Simulation summary

Na2PbCl6 (P-3m1) by optB86b-vdW (remark: doubtful: it relaxed to a cell whose proportions differ from the given one's by over 8%) => directional harmonic mean hole mass ⟨1/m$_h$*⟩⁻¹ 1.563 m_e
K2H2SSe (Pm) by DFT (PBEsol) => directional harmonic mean hole mass ⟨1/m$_h$*⟩⁻¹ 0.862 m_e, arithmetic mean of the Voigt and Reuss shear moduli 4.90 GPa, Hill Young's modulus E$_H$ 13.23 GPa, Voigt-Reuss-Hill Poisson ratio ν$_{VRH}$ 0.349, aggregate compressional wave velocity V$_P$ 3.070 km/s
K2TeS3 (Cc) by DFT (r2SCAN) => directional harmonic mean hole mass ⟨1/m$_h$*⟩⁻¹ 3.970 m_e, arithmetic mean of the Voigt and Reuss shear moduli 8.69 GPa, Hill Young's modulus E$_H$ 21.94 GPa, Voigt-Reuss-Hill Poisson ratio ν$_{VRH}$ 0.262, aggregate compressional wave velocity V$_P$ 3.190 km/s
LiMgN$_3$O$_6$ (R3m) by DFT (PBEsol) (remark: doubtful) => directional harmonic mean hole mass ⟨1/m$_h$*⟩⁻¹ 2.513 m_e
ScTaO4 (P21/c) by DFT (LDA) => directional harmonic mean hole mass ⟨1/m$_h$*⟩⁻¹ 2.588 m_e
Tl$_2$BiOF$_5$ (I4mm) by DFT (PBEsol) (remark: doubtful) => directional harmonic mean hole mass ⟨1/m$_h$*⟩⁻¹ 1.292 m_e
Zr5SiN8 (R-3m) by DFT (r2SCAN) (remark: doubtful) => directional harmonic mean hole mass ⟨1/m$_h$*⟩⁻¹ 0.618 m_e
Na$_5$LiTePo$_2$ (Imm2) by DFT (PBEsol) (remark: doubtful) => directional harmonic mean hole mass ⟨1/m$_h$*⟩⁻¹ 0.517 m_e
Cd$_2$MgZnS$_2$Se$_2$ (Pm) by DFT (PBEsol) => directional harmonic mean hole mass ⟨1/m$_h$*⟩⁻¹ 0.320 m_e, arithmetic mean of the Voigt and Reuss shear moduli 18.32 GPa, Hill Young's modulus E$_H$ 49.70 GPa, frequency of the highest optical mode at Γ in the computed cell 330.0 cm-1, mixing energy relative to CdZnSSe and CdMgSSe in the Pm structure -10.57 meV per atom, Voigt-Reuss-Hill Poisson ratio ν$_{VRH}$ 0.357
ScGaAl$_2$N$_4$ (P2/m) by WC => directional harmonic mean hole mass ⟨1/m$_h$*⟩⁻¹ 0.513 m_e
Ba$_2$SnPbO$_6$ (R3) by TM => directional harmonic mean hole mass ⟨1/m$_h$*⟩⁻¹ 2.567 m_e
Sc$_2$BiSbO$_8$ (Immm) by DFT (PBEsol) => directional harmonic mean hole mass ⟨1/m$_h$*⟩⁻¹ 1.589 m_e, arithmetic mean of the Voigt and Reuss shear moduli 81.05 GPa, Hill Young's modulus E$_H$ 210.0 GPa, Voigt-Reuss-Hill Poisson ratio ν$_{VRH}$ 0.295, aggregate compressional wave velocity V$_P$ 6.737 km/s